Computed values

r²SCAN predicts that monoclinic Ga2Cu8Si (space group C2/m) has a color coordinate L* of 83, a redness (a*) of 3, a color parameter b* of 5 and a C*ab of 6.

r²SCAN gives BeAlH5 (space group P21) a nearest-neighbour Be–H distance of 1.43 Å and a nearest-neighbour Al–H distance of 1.69 Å.

HSE06 predicts that monoclinic WP2O7 (space group P21) has a computed VBM–CBM gap of 1.85 eV.

r²SCAN+rVV10 shifted to the HSE06 gap gives tetragonal TlFr4Br5 (space group I4) a direct absorption onset at α = 1 μm⁻¹ of 4.77 eV, a computed blueshift of the absorption onset from the bandgap of 0.03 eV, a direct absorption onset at α = 10 μm⁻¹ of 4.77 eV, a direct optical absorption coefficient α at λ = 589 nm of 0.00 per μm and a limiting efficiency of a 0.5-micrometre-thick solar cell based on the direct absorption spectrum of 0.0 %.

r²SCAN gives trirutile-type MgBi2O6 a K0 of 142 GPa.

r²SCAN gives La2MgNbO6 (space group P21/c) a TMF of 5.4 K and an asymptotic Curie temperature of 5.3 K.

r²SCAN gives trigonal In2CuNi3Zr2 (space group P3m1) an electronic density of states at the Fermi level N(EF) of 0.52 per eV per atom.

r²SCAN gives tetragonal PdCo2Ta2 (space group P4/mbm) a net magnetization of 0.00 μB per atom.